Calculations on Ba3Al4O9 in P-1 with r²SCAN yield an average Bader charge of Ba of 1.60 e, an average Bader charge of Al of 2.55 e and an average Bader charge of O of -1.67 e.
Calculations on Cs₂OSeCl₄ in No. 63 with r2SCAN+rVV10 yield an average Bader charge of Cs of 0.88 e, an average Bader charge of O of -1.01 e, an average Bader charge of Se of 1.64 e and an average Bader charge of Cl of -0.60 e.
With r2SCAN+rVV10, we obtain for C₆H₁₆In₂N₂Se₅ in No. 15 an average Bader charge of N of -1.13 e, an average Bader charge of H of 0.19 e, an average Bader charge of In of 1.11 e, an average Bader charge of C of 0.10 e and an average Bader charge of Se of -0.73 e.
Calculations on V6Si5 in Ibam with r²SCAN yield an average Bader charge of V of 0.85 e and an average Bader charge of Si of -1.02 e.
Calculations on Ca₂Au₂Ga in No. 71 with r²SCAN yield an average Bader charge of Ca of 1.40 e, an average Bader charge of Au of -1.27 e and an average Bader charge of Ga of -0.27 e.
Calculations on K3YBi2Se6 in C2/m with r2SCAN+rVV10 yield an average Bader charge of K of 0.80 e, an average Bader charge of Y of 1.98 e, an average Bader charge of Bi of 1.20 e and an average Bader charge of Se of -1.13 e.
With r2SCAN+rVV10, we obtain for CuPSe3 in C2/m an average Bader charge of Cu of 0.57 e, an average Bader charge of P of 0.40 e and an average Bader charge of Se of -0.32 e.
With r²SCAN, we obtain for La₂Mg₂Zn₁₅ in No. 166 an average Bader charge of La of 1.34 e, an average Bader charge of Mg of 1.50 e and an average Bader charge of Zn of -0.38 e.